DFT-r2SCAN run on W2ScTlO8 (C2/c) finished: cell volume per atom = 13 Å3/atom
r2SCAN+rVV10 run on Fr3AuI6 (Immm) finished: cell volume per atom = 48 Å3/atom